Simulation summary

Formula; Space group; Theory; Formation enthalpy [eV/atom]; experimental value
Rb2Sr2U2O9; P-3m1; r2SCANh; -3.11; -
SrZrN2; R-3m; GGA-PBE; -1.31; -
orthorhombic Co3O4 (tricobalt tetraoxide); Cmmm, No. 65; r2SCAN+U+rVV10; -1.12; Co3O4 (Fd-3m): formation enthalpy = -891 kJ/mol
orthorhombic BaSrPtH6; Pcca, No. 54; r²SCAN; -0.66; -